Simulation summary

scalar-relativistic ωB97M-V gives an isolated Na⁰–Sb⁰ atom pair (most stable electronic state found, E = 0 for the dissociated atoms) (remark: not checked against measurements) an interaction energy ΔE_int at 0.2 Å of 10070.4 eV, an interaction energy ΔE_int at 0.25 Å of 6200.6 eV, an interaction energy ΔE_int at 0.3 Å of 4107.3 eV, an interaction energy ΔE_int at 0.35 Å of 2865.5 eV, an interaction energy ΔE_int at 0.4 Å of 2042.4 eV and an interaction energy ΔE_int at 0.45 Å of 1472.4 eV.
r2SCAN+rVV10 in VASP predicts that AlMe2(OiPr) adsorbed on bare anatase TiO2(101) (coverage 0.86 per nm², intact) (remark: not checked against measurements; counts from the monomer, though the vapour can be largely dimers) has an Ead (negative values indicate attraction to the surface) of -2.70 eV.
r2SCAN on r2SCAN+rVV10 geometries predicts that one H2 molecule in non-crystalline InGaZnO4 (guest in the most stable position of one cell, its centre 2.14 Å from the nearest atom of the empty glass, nearest guest–host pair H–O at 1.84 Å) (remark: not checked against measurements; a learned potential made the glass; for the intact gas, which may also react with the glass; the energy may include a settling of the glass) has a solution energy (relative to the free gas, negative if bound) of 0.45 eV.
a collision-limit estimate on CCSD(T)//PBE0-D3(BJ) gives the gas-phase reaction Al(NMe2)(OH)2 → Al(NMe2)(OH) + OH (remark: not checked against measurements) a log10 of the upper limit to the high-pressure-limit rate constant (s⁻¹) at 200 °C of -41.2, a log10 of the upper limit to the high-pressure-limit rate constant (s⁻¹) at 300 °C of -30.9 and a log10 of the upper limit to the high-pressure-limit rate constant (s⁻¹) at 400 °C of -23.6.
r2SCAN (VASP) gives substitutional B on the Si site at the (3,1) single Shockley stacking fault on the (0001) plane in SiC (space group P6_3mc) (4H stacking, Zhdanov indices ordered towards the Si face, total charge -1 e) (remark: not checked against measurements; uncertain by about 0.005 eV from the potential step across the fault) a segregation energy (on the site nearest the fault plane, negative if bound, from the bulk's hexagonal site, from the side of the polar fault on which the guest's energy is lower) of -0.014 eV and a segregation energy (on the lowest site near the fault, negative if bound, from the bulk's hexagonal site, from the side of the polar fault on which the guest's energy is lower) of -0.053 eV.
GGA-PBEsol gives a surface step running in the [011] direction on the (100) facet with aluminum termination of NiAl (space group Pm-3m) (unreconstructed, one layer high, from the vicinal (6 -1 1) surface with terraces 12.2 Å wide, third lowest-energy edge termination in PBEsol at midway chemical potentials, whose least coordinated atom is Al with 4 neighbours, with 1 more Al atom per period than the crystal and its terraces would have, mean over the Al atoms with 9 neighbours within 2.98 Å) an outward relaxation perpendicular to the vicinal surface relative to the bulk-terminated position of 0.00 Å and a mean bond strain with respect to the bulk crystal of -0.1 %.
r2SCAN+rVV10 gives the band of the antisymmetric deformation of CH3 bonded to O (4 modes per cell) at the reacting site after the step O-H* + Si(nPr)(OMe)3 → O-Si(nPr)(OMe)2* + MeOH on amorphous SiO2 with a surface OH density of 4.1 nm⁻² (1.5 nm² per periodic cell) (remark: such values missed their lab check in r2SCAN+rVV10; one small patch, and a learned potential made the glass; the product may have lower forms) an intensity-weighted centroid of the harmonic frequencies of 1493 cm^-1 and a harmonic freq. (deuterated, H → D) of 1075 cm^-1.
DD-RSH-CAM gives a substitutional barium impurity at the tungsten site (Ba_W) in 2H-WSe2 (space group P6_3/mmc) (remark: a charge may not be stable) a highest thermodynamically stable charge state of 1 e.
CCSD(T)//ωB97X-D3(BJ) predicts that the gas-phase ligand-exchange reaction SiCl(CH3)3 + SiH2Cl2 → SiCl2(CH3)2 + SiH2ClCH3 (remark: not checked against measurements) has a H(products) − H(reactants) at 298 K of -11.3 kJ/mol.
harmonic transition-state theory on rev-vdW-DF2 gives the elementary step Al(CH3CH(CH2)CH3)(Cp)* → Al(Cp)* + CH3CH(CH2)CH3* on the Al/Sc termination of Al3Sc(111) (remark: this method missed its lab check on barriers) a log10(kf/s⁻¹) at 200 °C of 5.5, a log10(kf/s⁻¹) at 300 °C of 6.7, a log10(kf/s⁻¹) at 400 °C of 7.6 and a common logarithm of the rate constant of the back reaction in s⁻¹ per site, at 300 °C and unit coverages of 6.2.
PBE0-D3(BJ)//ωB97X-D3(BJ) predicts that gaseous InMe3(PMe3) (name: trimethyl(trimethylphosphine)indium) (remark: not checked against measurements; the ion is at best metastable; a dipole-bound anion wouldn't show in this basis) has an electron affinity (adiabatic, anion in loosely held pieces) of -0.30 eV.
PBEsol ΔSCF on r2SCAN+rVV10 geometries gives a C atom (in C11H24N3Zr; bonded to H, 2 C and Zr; one of 5 alike) of reacted ZrCp(NMe2)3 (turned into C11H24N3Zr (with H from the slab, on O)) on Si(100)-(2×1), with one OH and one H on each dimer, and every OH on the same side of the row (coverage 0.85 per nm²) (remark: not checked against measurements; other products may be lower) a core-level C 1s binding-energy shift (relative to C bonded to H, 2 C and Zr in gaseous ZrCp(NMe2)3) of -0.39 eV.
r2SCAN + Boltzmann transport with a constant mean free path gives inverse perovskite Ba3PbO (r2SCAN lattice parameters and atomic positions) (remark: this method missed its lab check; without dispersion, so weakly bound layers or chains may lie too far apart; its Fermi surface is small, so slight doping could change this greatly; it has a gap, or nearly one, in some functional, so may be no metal; the mean Hall coefficient's sign depends on the scattering that is assumed; may not be converged; the bands' parts of the mean Hall coefficient nearly cancel, so unequal scattering could change even its sign) an initial slope dρ_H/dB of the ordinary Hall resistivity at 295 K (negative if electron-like) of -480 ×10⁻¹⁰ m³/C.
r2SCAN (VASP) gives substitutional Sb on the Ru site at the (111) intrinsic stacking fault in Ru (space group Fm-3m) a QTAIM charge of Sb in the site adjacent to the fault plane of 0.4 e, a minimum Sb–Ru separation for the site nearest the fault plane of 2.725 Å, an off-site shift Δr(Sb) at the site closest to the fault of 0.07 Å, a Bader charge of Sb far from the fault of 0.4 e, a shortest Sb–Ru bond length far from the fault of 2.760 Å and an off-center displacement of Sb far from the fault of 0.00 Å.
HSE06 hybrid DFT predicts that interstitial P in Si2ON2 (space group Cmc21) (remark: a lower state may be missing; this method missed its lab check on levels) has an emission linewidth at room temperature for hole capture by the -1 charge state of 0.68 eV.
optB88-vdW on rev-vdW-DF2 geometries predicts that an ordered monolayer of the thiol C11H24S (R-SH → RS* + ½ H2, R = undecyl) on bare TiN(100) (remark: not checked against measurements; a small difference, which magnifies errors) has an incremental reaction energy per added molecule (3.20 → 3.74 nm⁻², negative if exothermic) of -2.4 eV and an incremental reaction energy per added molecule (3.74 → 4.48 nm⁻², negative if exothermic) of -2.9 eV.